Calculated properties

crystal & symmetry & case & observed & theory & result \\
\hline
TiGeO₄ & #18 & Si(Ge), substituted fraction x = 1/8 & - & DFT (r2SCAN) & cell length a 4.419 Å; length of lattice vector b 4.804 Å; c 5.412 Å; average distance from the dopant site to its 6 nearest neighbors 1.818 Å; per-atom volume change ΔV/V_0 -1.019 % \\
cubic BaNbO₃ & - & Mn(Nb), 25% Mn-doped & - & DFT (r2SCAN) & cell length a 4.116 Å; average distance from the dopant site to its 6 nearest neighbors 2.167 Å; per-atom volume change ΔV/V_0 1.161 % \\
NpAl₂ & #227 & Zr(Np), substituted fraction x = 1/8 & - & DFT-PBEsol & cell length a 7.627 Å; average distance from the dopant site to its 16 nearest neighbors 3.191 Å; per-atom volume change ΔV/V_0 -0.642 % \\
Zr6FeAs2 & P-62m & - & - & DFT (r2SCAN) & cell length a 7.522 Å; c 3.555 Å \\
Sc₃BPb & #166 & - & - & DFT (r2SCAN) & cell length a 6.616 Å; c 8.098 Å \\
Mg3Cd3Zn2S8 & P-4 & Be substituting for Mg (site 1 of 2), 1 in 6 & - & DFT (r2SCAN) & cell length a 5.633 Å; c 11.17 Å; average distance from the dopant site to its 4 nearest neighbors 2.165 Å; per-atom volume change ΔV/V_0 -2.827 % \\
kesterite Cu₂ZnSnSe₄ & #82 & Sb(Cu) (site 1 of 2), substituted fraction x = 1/8 & - & DFT (r2SCAN) & cell length a 5.795 Å; c 11.59 Å; average distance from the dopant site to its 4 nearest neighbors 2.782 Å; per-atom volume change ΔV/V_0 5.272 % \\
CV2 & P-3m1 & - & a = 2.9, c = 4.587 Å (Mo2C type) & DFT (r2SCAN) & cell length a 2.877 Å; c 4.501 Å \\
Sb2AsS2 & C2/m & Ga substituting for As, 10% Ga & - & r2SCAN+rVV10 & cell length a 10.93 Å; length of lattice vector b 3.975 Å; c 12.52 Å; average distance from the dopant site to its 3 nearest neighbors 2.561 Å; per-atom volume change ΔV/V_0 0.742 % \\
In6GaN2As5 & Cm & Sn substituting for In (site 2 of 6), 1 in 18 & - & DFT (r2SCAN) & cell length a 7.022 Å; length of lattice vector b 4.054 Å; c 23.55 Å; average distance from the dopant site to its 4 nearest neighbors 2.580 Å; per-atom volume change ΔV/V_0 0.500 % \\
Ba2In2O5 & Ima2 & Cd substituting for In (6-fold site), 1 in 8 & - & DFT (r2SCAN) & cell length a 16.85 Å; length of lattice vector b 6.141 Å; c 5.950 Å; average distance from the dopant site to its 6 nearest neighbors 2.284 Å; per-atom volume change ΔV/V_0 0.371 % \\
ScGa₄Al₃N₈ & #8 & - & - & DFT (r2SCAN) & cell length a 11.70 Å; length of lattice vector b 3.191 Å; c 11.06 Å \\
Mo2SSe3 & - & sheet & - & DFT (r2SCAN) & cell length a 3.284 Å; length of lattice vector b 5.685 Å; vertical height h between the lowest and highest atoms 3.361 Å \\
VSe₂ & #187 & - & - & r2SCAN+D3(BJ) & cell length a 3.331 Å; c 25.35 Å; density ρ 5.697 g/cm^3; average nearest-neighbour interatomic distance 2.488 Å; average interlayer spacing 6.338 Å \\
zircon (ZrSiO₄) & - & Fe(Zr), substituted fraction x = 1/6 & - & DFT (r2SCAN) & cell length a 6.579 Å; c 6.002 Å; average distance from the dopant site to its 8 nearest neighbors 2.196 Å; per-atom volume change ΔV/V_0 -1.114 % \\
ScGeTe & - & (100) thin film, with a thickness of about 10 Å, orientation given in the ordered crystal's own axes & - & DFT-PBEsol & cell length a 3.833 Å; length of lattice vector b 8.683 Å; average nearest-neighbour interatomic distance 2.781 Å; vertical height h between the lowest and highest atoms 8.203 Å \\